[hybrid DFT (HSE06)] ZrZnGa (C2/m): computed band gap = 0.00 eV